{"formula": "bare α-Al2O3(0001)", "case": "surface Al atom (bonded to 3 O, and to Cl of the adsorbate; 0.4 Å above the adsorbate-free surface's top heavy atom; one of 2 alike) beside intact adsorbed AlMeCl2, coverage 0.73 per nm²", "xc": "PBEsol ΔSCF on r²SCAN+rVV10 geometries", "remark": "its lab check passed, but had no case like this; its calibration, in a metal, may not carry over", "core-level Al 2p3/2 binding energy (from the vacuum level of the adsorbate-free surface, calibrated to one measured line) [eV]": 78.94}
{"formula": "Si0.5Ge0.5(100)-(2×1), with one H on each dimer atom", "case": "Al atom (in AlCl2; bonded to 2 Cl, and to Si of the surface) of the adsorbed product of the step Si-H* + AlCl3 → Si-AlCl2* + HCl, coverage 0.82 per nm²", "xc": "r²SCAN ΔSCF on r²SCAN+rVV10 geometries", "remark": "its lab check passed, but had no case like this; one random arrangement of the alloy; its calibration, in a metal, may not carry over; the product may have lower forms", "core-level Al 2p3/2 binding energy (from the vacuum level of the adsorbate-free surface, calibrated to one measured line) [eV]": 79.29}
{"formula": "bare Al(111)", "case": "surface Al atom (bonded to 9 Al, and to C of the adsorbate; 0.1 Å above the adsorbate-free surface's top heavy atom; one of 2 alike) beside the adsorbed product of the step W(CO)5* → W(CO)4* + CO* (earlier: W(CO)6 dissociates at its bond to CO), coverage 0.91 per nm²", "xc": "RPBE ΔSCF on r²SCAN+rVV10 geometries", "remark": "its lab check passed, but had no case like this; the product may have lower forms", "core-level Al 2p3/2 binding energy (from the Fermi level, calibrated to one measured line) [eV]": 72.87, "core-level Al 2p3/2 binding-energy shift (relative to the substrate's own line) [eV]": 0.22}
{"formula": "clean GaN(10-10)", "case": "Al atom (in AlCl2; bonded to 2 Cl, and to 2 N and Ga of the surface) of reacted AlCl3 (split into AlCl2 (on Ga and N) and Cl (on Ga)), surface coverage 1.01 nm⁻²", "xc": "HSE06 ΔSCF on r²SCAN+rVV10 geometries", "remark": "its lab check passed, but had no case like this; its calibration, in a metal, may not carry over; other products may be lower", "core-level Al 2p3/2 binding energy (from the vacuum level of the adsorbate-free surface, calibrated to one measured line) [eV]": 79.67}